First-principles data

Crystal	Symmetry	Theory	Result
SrSc₂Te₄	Cmcm, #63	r2SCAN+rVV10	electron effective mass along the a axis 0.29 m₀; electron effective mass along b 0.82 m₀; electron effective mass along [001] 1.1 m₀
lanthanum orthoantimonate	P2₁/c, #14	r2SCAN	electron effective mass along a direction 6° from [001] 0.52 m₀; electron effective mass along b 0.54 m₀; conduction-band effective mass 6° off the bc-plane normal 0.65 m₀